DFT results

compound	space group	theory	result
beta-Ta2N	-	r2SCAN meta-GGA	plasma frequency 4.0 eV; Fermi velocity v_F (rms) 0.53 ×10⁶ m/s; density of states at the Fermi level for both spins 0.29 per eV per atom; λ_e-ph 0.40; transport electron-phonon coupling constant 0.42; phonon energy at which the cumulative transport electron-phonon coupling reaches half its total 15 meV
MAX-phase Ti2GeC	-	r2SCAN meta-GGA	a-axis plasma energy 5.0 eV; c-axis plasma frequency 4.0 eV
Sr10Si10O	Immm	r2SCAN meta-GGA	plasma frequency 1.6 eV; Fermi velocity v_F (rms) 0.32 ×10⁶ m/s; density of states at the Fermi level for both spins 0.28 per eV per atom; λ_e-ph 1.30; transport electron-phonon coupling constant 1.11; phonon energy at which the cumulative transport electron-phonon coupling reaches half its total 7.2 meV
Ti2Ge	P-62m	r2SCAN meta-GGA	a-axis plasma energy 1.6 eV; c-axis plasma frequency 4.0 eV
hP12-WB2	-	PBEsol + SOC	a-axis plasma energy 5.0 eV; c-axis plasma frequency 6.3 eV
YAlSi	Cmcm	r2SCAN meta-GGA	a-axis plasma energy 5.2 eV; ħω_p,b 3.1 eV; c-axis plasma frequency 4.5 eV
TbRu3B2	P6/mmm	r2SCAN meta-GGA	plasma frequency 4.6 eV; Fermi velocity v_F (rms) 0.43 ×10⁶ m/s; density of states at the Fermi level for both spins 0.58 per eV per atom; λ_e-ph 0.68; transport electron-phonon coupling constant 0.74; phonon energy at which the cumulative transport electron-phonon coupling reaches half its total 16 meV
Ga7CuSr2	P-4m2	r2SCAN meta-GGA	plasma frequency 4.8 eV; Fermi velocity v_F (rms) 0.75 ×10⁶ m/s; logarithmic average phonon frequency ω_log 8.2 meV; λ-weighted rms phonon frequency √⟨ω²⟩ 14 meV; λ⟨(ħω)²⟩ 120 meV²; phonon energy ħω where cumulative λ(ω) reaches λ/2 9.9 meV
Sc2AsTe	R-3m	PBEsol + SOC	plasma frequency 3.9 eV; Fermi velocity v_F (rms) 0.53 ×10⁶ m/s; density of states at the Fermi level for both spins 0.46 per eV per atom; λ_e-ph 0.25; transport electron-phonon coupling constant 0.30; phonon energy at which the cumulative transport electron-phonon coupling reaches half its total 23 meV
La5AsTe4	I4/mmm	r2SCAN meta-GGA	plasma frequency 3.9 eV; Fermi velocity v_F (rms) 0.58 ×10⁶ m/s; density of states at the Fermi level for both spins 0.57 per eV per atom; λ_e-ph 0.37; transport electron-phonon coupling constant 0.43; phonon energy at which the cumulative transport electron-phonon coupling reaches half its total 10 meV
PdCoP	P4/nmm	r2SCAN meta-GGA	plasma frequency 2.5 eV; Fermi velocity v_F (rms) 0.37 ×10⁶ m/s; density of states at the Fermi level for both spins 0.22 per eV per atom; λ_e-ph 0.13; transport electron-phonon coupling constant 0.14; phonon energy at which the cumulative transport electron-phonon coupling reaches half its total 16 meV
Co3Y3Si7	Amm2	r2SCAN meta-GGA	plasma frequency 3.4 eV; Fermi velocity v_F (rms) 0.41 ×10⁶ m/s; logarithmic average phonon frequency ω_log 13 meV; λ-weighted rms phonon frequency √⟨ω²⟩ 21 meV; λ⟨(ħω)²⟩ 370 meV²; phonon energy ħω where cumulative λ(ω) reaches λ/2 12 meV
Rh6CaAs4	P-6m2	r2SCAN meta-GGA	plasma frequency 3.1 eV; Fermi velocity v_F (rms) 0.34 ×10⁶ m/s; density of states at the Fermi level for both spins 0.49 per eV per atom; λ_e-ph 0.52; transport electron-phonon coupling constant 0.54; phonon energy at which the cumulative transport electron-phonon coupling reaches half its total 16 meV
CdPdCa	Pnma	r2SCAN meta-GGA	plasma frequency 4.8 eV; Fermi velocity v_F (rms) 0.69 ×10⁶ m/s; logarithmic average phonon frequency ω_log 11 meV; λ-weighted rms phonon frequency √⟨ω²⟩ 14 meV; λ⟨(ħω)²⟩ 39 meV²; phonon energy ħω where cumulative λ(ω) reaches λ/2 11 meV
Cu4Y3Si4	Immm	r2SCAN meta-GGA	a-axis plasma energy 3.9 eV; ħω_p,b 3.0 eV; c-axis plasma frequency 2.4 eV
Heusler InCu2Y	-	r2SCAN meta-GGA	plasma frequency 5.0 eV; Fermi velocity v_F (rms) 0.70 ×10⁶ m/s; density of states at the Fermi level for both spins 0.35 per eV per atom; λ_e-ph 0.36; transport electron-phonon coupling constant 0.38; phonon energy at which the cumulative transport electron-phonon coupling reaches half its total 10 meV
Bi3Se4	R-3m	PBEsol + SOC	a-axis plasma energy 3.3 eV; c-axis plasma frequency 2.4 eV
Ga6Zr10N	P-31m	r2SCAN meta-GGA	plasma frequency 2.5 eV; Fermi velocity v_F (rms) 0.22 ×10⁶ m/s; logarithmic average phonon frequency ω_log 13 meV; λ-weighted rms phonon frequency √⟨ω²⟩ 17 meV; λ⟨(ħω)²⟩ 250 meV²; phonon energy ħω where cumulative λ(ω) reaches λ/2 13 meV
ZnPt2PdSc4	R-3m	r2SCAN meta-GGA	plasma frequency 4.8 eV; Fermi velocity v_F (rms) 0.52 ×10⁶ m/s; density of states at the Fermi level for both spins 0.59 per eV per atom; λ_e-ph 0.55; transport electron-phonon coupling constant 0.56; phonon energy at which the cumulative transport electron-phonon coupling reaches half its total 6.7 meV
MoHfAs	P-62m	r2SCAN meta-GGA	plasma frequency 2.4 eV; Fermi velocity v_F (rms) 0.32 ×10⁶ m/s; density of states at the Fermi level for both spins 0.38 per eV per atom; λ_e-ph 0.36; transport electron-phonon coupling constant 0.36; phonon energy at which the cumulative transport electron-phonon coupling reaches half its total 18 meV
Ni3Nb	Pmmn	r2SCAN meta-GGA	plasma frequency 3.5 eV; Fermi velocity v_F (rms) 0.29 ×10⁶ m/s; logarithmic average phonon frequency ω_log 20 meV; λ-weighted rms phonon frequency √⟨ω²⟩ 22 meV; λ⟨(ħω)²⟩ 150 meV²; phonon energy ħω where cumulative λ(ω) reaches λ/2 22 meV
GaHf2C	P63/mmc	r2SCAN meta-GGA	a-axis plasma energy 5.0 eV; c-axis plasma frequency 2.1 eV
Ru2PrGe2	I4/mmm	r2SCAN meta-GGA	plasma frequency 4.4 eV; Fermi velocity v_F (rms) 0.59 ×10⁶ m/s; density of states at the Fermi level for both spins 0.40 per eV per atom; λ_e-ph 0.27; transport electron-phonon coupling constant 0.28; phonon energy at which the cumulative transport electron-phonon coupling reaches half its total 13 meV
PdIrB	Fdd2	r2SCAN meta-GGA	a-axis plasma energy 3.7 eV; ħω_p,b 2.7 eV; c-axis plasma frequency 3.5 eV